3R-TaSe2 (R3m), initial structure: R3m, variant 1; r2SCAN+rVV10 (remark: doubtful: it includes the strain energy of another functional's geometry); E − E_2H -0.81 meV/atom
3R-WS2; GGA-PBEsol (remark: doubtful: it includes the strain energy of another functional's geometry); E − E_2H 1.69 meV/atom
ReTe2 (P-3m1); r²SCAN (remark: doubtful: it includes the strain energy of another functional's geometry); E − E_2H 79.44 meV/atom